DFT results

Crystal; Symmetry; System; Functional; Remark; Result
gas-phase reaction Sn(NMe2)4 + NH3 → Sn(NH2)(NMe2)3 + HNMe2; -; -; transition-state theory on CCSD(T)//PBE0-D3(BJ); "not checked against measurements; the barrier from the reactants' complex may be much higher"; "log10 of the pseudo-first-order rate coefficient (s⁻¹) at 200 °C under 100 Pa of the co-reactant -2.1; log10 of the pseudo-first-order rate coefficient (s⁻¹) at 300 °C under 100 Pa of the co-reactant -1.2; log10 of the pseudo-first-order rate coefficient (s⁻¹) at 400 °C under 100 Pa of the co-reactant -0.5"
the transition state of the gas-phase ligand exchange Ir(MeCp)(cod) + AlH3 → IrH(cod) + AlH2(MeCp); -; "singlet path, step 1 of 2; cod: 1,5-cyclooctadiene"; ωB97X-D3(BJ); -; "absolute frequency of the imaginary mode 332 1/cm; r_Ir–Al (extra reactant–reactant bond) 2.99 Å; Ir–Al Mayer BO (additional inter-reactant bond) 0.19; Hirshfeld charge of the first reactant fragment 0.25 e"
twofold-coordinated O with a dangling bond (bonded to two Hf) near the a-HfO2/monolayer-WSe2 interface; -; 1.6 Å into the amorphous HfO2 from interface 1; TASK; "one site in one model; one charge is only metastable; the same calculation in HSE06 missed its lab check"; energy separation from the monolayer WSe2 VBM up to the (0/-1) transition level -1.14 eV
Mo; Im-3m, #229; freestanding 1.71-nm-diameter nanowire oriented along the [110] direction, 65 atoms per repeat; DFT (r2SCAN); this method missed its lab check on elements' work functions; electron work function 4.07 eV
SiO2; P3121, #152; α-quartz structure, in shear on (10-11) along [-12-10], other stresses relaxed; DFT (r2SCAN); the indices depend on the axes' setting, which may be turned 180° about c from the usual one; "change in volume when sheared to 21% strain -6.6 %; change in volume when sheared to 24.5% strain -7.9 %; change in volume when sheared to 28% strain -8.9 %; change in volume when sheared to 31.5% strain -9.5 %; change in volume when sheared to 33.2% strain -9.4 %; change in volume when sheared to 35% strain -9.4 %"
near-interface Si dangling bond (back bonds: 2 N, 1 O) in Si4O5N2 on Si(001); -; 1.9 Å into the amorphous Si4O5N2 from interface 1, total charge 0, reaction: Si• + H2O → Si-OH + H; r2SCAN+rVV10; "one path at one site in one model; an end point may not be fully relaxed; more than one step, with one saddle converged; not checked against measurements"; reverse reaction barrier 0.56 eV
InGaZnO4; P2/m, #10; V_O–Al_Zn pair, with its cations ordered, on the O site with 3 In + 1 Zn neighbours at a mean 2.12 Å, net spin 0 μB at charge +3 and 1 μB at charge +2; DFT (r2SCAN); "one charge is never the lowest (negative U); the pair isn't bound at some charges"; "offset ΔQ of the potential energy curve minima for charge states +3 and +2 3.40 amu^½ Å; largest atomic displacement between the +3 and +2 charge states 0.17 Å"
m-ZrO2; -; Mo_Zr center, charge +2; DFT (r2SCAN); such values missed their lab check; "O 1s binding energy shift relative to defect-free bulk in the initial-state approximation (single atom 1.8 Å from the defect centre) 1.87 eV; O 1s binding energy shift relative to defect-free bulk in the initial-state approximation (single atom 1.9 Å from the defect centre) 1.42 eV; O 1s EB(defective) − EB(pristine), initial state only, single atom, 3rd highest value of 3 kinds of site at 2.0 Å from the defect centre 0.91 eV; O 1s BE shift vs. defect-free bulk in the initial-state approximation (single atom 2.0 Å from the defect centre, 2nd highest in value of 3 environments at this distance) 1.08 eV; initial-state O 1s BE shift vs. pristine bulk (one atom at 2.0 Å from the defect center, highest-valued of 3 distinct environments there) 1.19 eV; O 1s binding energy shift relative to defect-free bulk in the initial-state approximation (single atom 2.2 Å from the defect centre) 0.66 eV"